Task: estimate the PBE result for SrCaCo2O4 (I4/mmm, no. 139).
Answer: N(E) within ~0.2 eV of EF 0.676 states/eV per atom, near-EF spin polarization -74.76 % and largest atomic spin magnetic moment 1.769 μB

Q: What does PET-OMAD-S (machine-learned potential) give for Ca3CdO4 (Cmmm, no. 65) (-1.5% strain along the [100] axis, no transverse cell relaxation) (remark: without LO-TO splitting)?
A: The maximum zone-center phonon frequency (no LO-TO splitting) is 466 cm-1.

Q: What does r²SCAN give for CdSnO2 (I4mm, no. 107) (lattice parameters set to CuSnO2 values)?
A: The computed band gap Eg is 1.13 eV.

Task: estimate the PBEsol result for ScGaO3 (P6_3/mmc, no. 194) ((11-20) plane strained biaxially by +2.4%, remaining dimensions unchanged).
Answer: strain energy 16.21 meV/atom and half-trace of the in-plane stress tensor (compression negative) 9.373 GPa

Task: estimate the rev-vdW-DF2 result for Y2Ge2O5 (P-3m1, no. 164).
Answer: computed min. direct gap 0.950 eV

Task: estimate the PBEsol result for CdFeOS (R3m, no. 160) (uniaxial strain ε = -0.5% along [0001]) (remark: doubtful: the average over energy may be far from the value at the Fermi level itself, and can even change the other way).
Answer: N(E) within ~0.2 eV of EF 0.699 states/eV per atom

Task: estimate the r²SCAN result for Hf4Ni3P8 (P-4m2, no. 115) (remark: doubtful: it includes the strain energy of another functional's geometry).
Answer: formation energy per atom -0.96 eV atom⁻¹

Task: estimate the rev-vdW-DF2 result for SnGeSeTe (Pmn2_1, no. 31) (remark: doubtful: the gap is so narrow that the bands may be inverted).
Answer: hole effective mass (harmonic mean over directions) 0.205 m0

Q: What does PBE+U give for Sr3B2Mn3O12 (P-62m, no. 189)?
A: The largest atomic spin magnetic moment is 3.190 μB.

Q: What does r²SCAN give for SnPb2Ge3 (I-4m2, no. 119)?
A: The N(E) within ~0.2 eV of EF is 0.103 states/eV per atom.

Task: estimate the LDA result for SnC (P63mc).
Answer: crystallographic density Dx 6.955 g/cm³, average nearest-neighbour interatomic distance 2.163 Å, lattice parameter a 3.532 Å, c 11.55 Å and average Sn-site bond length (4 nearest neighbors) 2.164 Å

Q: What does rev-vdW-DF2 give for SnCd3Se2Te2 (P4mm, no. 99) (+1% (001) biaxial strain)?
A: The N(E) within ~0.2 eV of EF is 0.246 states/eV per atom, the strain energy is 1.564 meV/atom and the half-trace of the in-plane stress tensor (compression negative) is 1.096 GPa.

Q: What does rVV10 give for YPbPS (P4/mmm)?
A: The N(E) within ~0.2 eV of EF is 0.055 states/eV per atom.

Q: What does MACE-MPA-0 (machine-learned potential) give for Co2NiCu (Imm2, no. 44)?
A: The wavenumber of the lowest-lying optical phonon at the Brillouin zone centre (negative if imaginary) is 131.2 cm-1.

Task: estimate the PBEsol result for a 2D sheet of H2ZnO2 (under an in-plane biaxial strain of +1%).
Answer: wavenumber of the lowest-lying optical phonon at the Brillouin zone centre (negative if imaginary) 226.2 cm-1

Q: What does PBEsol give for YLiSi (P-62m, no. 189)?
A: The computed band gap Eg is 0.00 eV.

Q: What does AM05 give for GeBi2Se2Te2 (I-4m2) (remark: doubtful: it includes the strain energy of another functional's geometry)?
A: The formation energy per atom is -0.10 eV atom⁻¹.

Task: estimate the PBE+D3(BJ) result for ZrSe2 (zirconium diselenide) (P-3m1, no. 164).
Answer: crystallographic density Dx 5.673 g/cm³, average nearest-neighbour interatomic distance 2.686 Å, lattice parameter a 3.737 Å, c 6.031 Å and average Zr-site bond length (6 nearest neighbors) 2.686 Å
When it is measured, the density is 5.48 g/cm³ (hexagonal) and a = 3.79, c = 6.18 Å (CdI2 type).

Q: What does PBE give for Heusler AuAgZn2 (lattice parameters set to AuCuZn2 values)?
A: The average nearest-neighbour interatomic distance is 2.676 Å and the average Ag-site bond length (8 nearest neighbors) is 2.676 Å.

Q: What does HSE06 give for ZnIn6GeN8 (P3m1, no. 156)?
A: The computed min. direct gap is 0.582 eV.

Task: estimate the MEAM (force field) result for MoPt2-type VNi2 (uniaxial strain ε = -2% along [010]) (remark: doubtful: it relaxed to a cell whose proportions differ from the given one's by over 8%).
Answer: strain energy 6.853 meV/atom and stress along the uniaxial loading direction (positive for tension) -8.589 GPa

Task: estimate the HSE06@PBE result for a sheet of ZrS2 (+1.5% biaxial strain in its plane).
Answer: computed min. direct gap 2.283 eV

Task: estimate the HSE06@PBE result for HfZr3O8 (I-42m, no. 121) (+2.25% (001) biaxial strain).
Answer: computed band gap Eg 5.72 eV

Q: What does LDA give for Pd4Au3Ag2Cd3 (P-3m1, no. 164) (remark: doubtful: it includes the strain energy of another functional's geometry)?
A: The formation energy per atom is -0.23 eV atom⁻¹.